| crystal | space group | system | method | remark | result |
|---|---|---|---|---|---|
| pristine Ru(0001) | - | band of the wag of CH2 bonded to C and three Ru (2 modes per cell) at the reacting site after the step ZnEt* → Zn* + Et* (earlier: ZnEt2 dissociates at its bond to Et), lateral cell size 1.0 nm² | rev-vdW-DF2 | such values missed their lab check in r2SCAN+rVV10; the product may have lower forms | harmonic freq. (intensity-weighted avg.) 1354 cm-1 |
| the gas-phase ligand exchange RuCl4 + SiH2I2 → RuCl3I + SiH2ClI | - | - | ωB97X-D3(BJ) | a ground state's spin is unsure | molar reaction entropy Δ$_{r}$S at T = 298 K and p = 1 bar 13.5 J/(mol K); reaction zero-point energy change ΔE$_{ZPE}$ 0.9 kJ/mol |
| wz-AlN:Mg,Si with 16.7% Mg and 16.7% Si as percentages of all cation sites | - | (0001) film, -2% biaxial strain, one Al$_{32}$Mg$_{8}$Si$_{8}$N$_{48}$ SQS, lowest-barrier unconstrained switching path found, 48 f.u. | r2SCAN+rVV10 | - | volume per cation at the transition state 20.74 Å3; axial ratio c/a of the saddle-point configuration 1.682; computed E$_{g}$ (at the transition state) 3.1 eV |
| amorphous oxide with a metal composition of In:Ga:Zn = 1:4:1 | - | O atom (bonded to 3 Ga; 3.55 Å from the defect) at an O vacancy holding two H (charge 0; as two H on metals; the missing O was bonded to 3 Ga and 1 Zn; nearest metals Ga at 1.7 Å, Ga at 2.0 Å, Ga at 2.4 Å, Zn at 2.7 Å and Ga at 3.5 Å) | HSE06 on r2SCAN geometries | such values missed their lab check; a learned potential made the glass | oxygen-17 quadrupolar coupling C_Q 5.89 MHz |
| clean InSb(110) | - | reaction Ga(CH3)3(g) → Ga(CH3)2* + CH3* (dissociative adsorption; Ga(CH3)2 goes to the Sb atom and CH3 to the In atom) at two bonded surface atoms (bare In and bare Sb), 1.80 nm² cell | rev-vdW-DF2//r2SCAN+rVV10 | not checked against measurements | pre-reaction adsorption energy, negative when bound -0.51 eV; E(product) − E(separated reactants) -0.71 eV |
| Ni$_{2}$Al$_{3}$ | P$\bar{3}$m1, trigonal | niobium diffusion via vacancies, at an Al lattice site with a paired Al vacancy, rich limits bounded by the pure elements or by spontaneously forming vacancies, no competing compounds included | optB86b-vdW on r2SCAN geometries | the same calculation in r2SCAN missed its lab check; a structure wasn't relaxed in its final electronic state; an upper bound; diffusion in real samples may be far faster | Q with thermal equilibrium vacancies (Ni-rich limit) 2.34 eV; Q with thermal equilibrium vacancies (Al-rich limit) 3.37 eV |
| Si | - | $\mathrm{Au_{Si}}$-$\mathrm{Ga_{Si}}$ associate, net spin moment: 1 μB for charge +1, 2 μB for charge 0 | HSE06 | the spin is unsure; such barriers missed their lab check, and real ones can be far lower | Marcus barrier for conduction-band electron capture by the +1 charge state 2.23 eV; non-radiative hole-capture barrier by Marcus theory, starting from charge state 0 0.04 eV |
| otherwise hydrogen-terminated Ge(001) 2x1 surface | - | reaction SiCl3* + H* → SiCl2* + HCl(g) (elimination from an adsorbed fragment; the group's Cl leaves with the other site's H, and its Si atom bonds to that site) at the two atoms of one dimer (Ge-SiCl3 and Ge-H), 2.56 nm² slab cell | RPBE//r2SCAN+rVV10 | not checked against measurements | activation energy E$_{a}$ 2.25 eV; energy barrier of the reverse surface reaction, from adsorbed products 0.57 eV |